First-principles data

| compound | space group | system | method | result |
|---|---|---|---|---|
| tetragonal PbZnO2 | P4mm, #99 | [100] axis strained uniaxially by -1% | optB88-vdW | strain energy -0.136 meV atom⁻¹; uniaxial stress (tension positive) 0.177 GPa |
| trigonal B2AsSb | P3m1, #156 | -2.4% biaxial (0001) strain at constant perpendicular cell length | DFT-PBE | strain energy 19.25 meV atom⁻¹; mean in-plane normal stress in the tension-positive convention -8.181 GPa |
| 3C-silicon carbide | F-43m, #216 | (001) in-plane biaxial strain of -3% | PBE+D3 | strain energy 27.26 meV atom⁻¹; mean in-plane normal stress in the tension-positive convention -14.39 GPa |
| rock salt scandium nitride | - | (001) in-plane biaxial strain of +4.5% | SCAN | strain energy 53.14 meV atom⁻¹; mean in-plane normal stress in the tension-positive convention 15.82 GPa |
| Sc2AlN3 | P-3m1 | +2% uniaxial strain along [11-20] | rVV10 | strain energy 4.260 meV atom⁻¹; uniaxial stress (tension positive) 6.302 GPa |
| tetragonal ordered Hf0.5Zr0.5Ge0.5Si0.5O4 | I-4, #82 | (001) in-plane biaxial strain of +0.8% | PET-MAD-S 1.6+D3(BJ) (machine-learned potential) | strain energy 2.013 meV atom⁻¹; mean in-plane normal stress in the tension-positive convention 3.972 GPa |
| monoclinic ordered Hf0.25Zr0.5Ti0.25Si | Pm, #6 | (001) in-plane biaxial strain of +3% | PET-OMat-S (machine-learned potential) | strain energy 23.32 meV atom⁻¹; mean in-plane normal stress in the tension-positive convention 7.167 GPa |
| orthorhombic ordered In0.25Al0.75P0.5As0.5 | Pmm2, #25 | [100] axis strained uniaxially by -0.8% | MACE-MPA-0 (machine-learned potential) | strain energy 0.476 meV atom⁻¹; uniaxial stress (tension positive) -0.819 GPa |